Simulation summary

| Crystal | Symmetry | Case | lab value | Theory | Remark | Result |
|---|---|---|---|---|---|---|
| monoclinic Ho₂C₂Se | C2/c, No. 15 | - | - | DFT-r2SCAN | - | rigidity modulus 43 GPa; Young modulus 111 GPa |
| RbInTe2 | I4/mcm | - | - | r2SCAN+rVV10 | - | E_form of the lowest-energy stoichiometric antisite pair 3.21 eV |
| monoclinic Al₄GaCu₇ | C2/m, No. 12 | - | - | DFT-r2SCAN | - | V/N 13.7 Å³ per atom |
| tetragonal AlGaSrSe₄(310) surface | P4/nbm, No. 125 | - | - | DFT-r2SCAN | - | surface energy 0.38 J/m2 |
| MgZn2N2 | P-3m1 | - | - | DFT-r2SCAN | - | net magnetization 0.00 μ_B/atom |
| Pt2GaSi2 | P63/mmc | (10-10) surface | - | DFT-r2SCAN | on (10−10), nearest to Si | r²SCAN barrier height ΔE‡ for dissociating adsorbed H₂S 0.10 eV; energy of the H₂S dissociation transition state with the r2SCAN functional -0.308 eV |
| CrB-type niobium monoboride(111) surface | - | - | NbB (Cmcm): work function = 3.58 eV (extrapolated to 0 K from linear high-temperature dependence) | DFT-r2SCAN | - | electron work function 4.16 eV |
| AlB2-type Ga₂Ba(101̄1) surface | - | - | - | r2SCAN+rVV10 | - | surface energy 0.79 J/m2 |
| monoclinic AlCuSeS | Cc, No. 9 | - | - | DD-r2SCANH with spin-orbit coupling | - | difference between the lowest direct and fundamental band gaps (E_dir − Eg) in DD-r2SCANH 0.00 eV |
| Sr8Sb5Cl | I-4 | - | - | r2SCAN+rVV10 | - | V/N 34.7 Å³ per atom |
| D022 titanium trialuminide | - | interstitial Cl atom | - | DFT-r2SCAN | - | E_bind (single Cl interstitial) -3.48 eV; relaxation volume Ω_rel of an interstitial chlorine atom 26.3 Å^3; Cl-induced change in net cell magnetic moment (one atom added) 0.00 μ_B |
| rhombohedral ZrAg₂TeO₆ | R3̄, No. 148 | - | - | DFT-HSE06 | - | calculated direct gap Eg^dir 3.55 eV |
| Tl4PbTe3 | I4/mcm | (110) surface | - | DFT-r2SCAN | - | surface energy 0.18 J/m2 |
| tetragonal InGe₂Sb | I4̄2d, No. 122 | - | - | r2SCAN+rVV10 | - | V/N 28.7 Å³ per atom |
| Sr4In2N | I41/amd | (101) surface | - | DFT-r2SCAN | - | electron work function 2.43 eV |
| monoclinic Zn₃(AsO₄)₂ (zinc arsenate) | P2₁/c, No. 14 | (011) face | - | DFT-r2SCAN | - | VBM depth below vacuum 7.82 eV |
| monoclinic Y₆Te₅S | C2/m, No. 12 | - | - | DFT-r2SCAN | - | net magnetization 0.00 μ_B/atom |
| Y2W3Ge4 | Pnma | - | - | DFT-r2SCAN | - | elongation of the equilibrium crystal habit 1.08; equilibrium crystal shape (ECS) flatness 1.01; percentage of total facet area from the dominant form in the equilibrium morphology 24 %; Wulff-averaged surface energy 1.48 J/m2; 5 nm particle formation energy -0.164 eV per atom; Wadell sphericity of the Wulff polyhedron 0.94 |
| Ni3PtSb8 | P2/m | - | - | DFT-r2SCAN | - | rigidity modulus 49 GPa; Young modulus 127 GPa |
| tetragonal MoGa₂O₆ | P4₂/mnm, No. 136 | interstitial H atom | - | DFT-r2SCAN | - | relaxation volume Ω_rel of an interstitial hydrogen atom 6.7 Å^3; H-induced change in net cell magnetic moment (one atom added) 0.79 μ_B |
| monoclinic Ir₂Sr₃O₇ | P2/c, No. 13 | - | - | DFT-r2SCAN | - | V/N 13.2 Å³ per atom |
| SrCd | Pm-3m | no spin | - | DFT-r2SCAN | - | E_form -0.34 eV per atom |
| Hf2ZrC2 | C2/m | (10-1) surface | - | the study of adsorption in HSE06+D4 (starting from r2SCAN's structures) | - | HSE06+D4 adsorption energy of hydrogen -1.055 eV |
| tetragonal CuCeLiTe₄ | P4/nmm, No. 129 | - | - | r2SCAN+rVV10 | the magnetic order is undecided | net magnetization 0.00 μ_B/atom |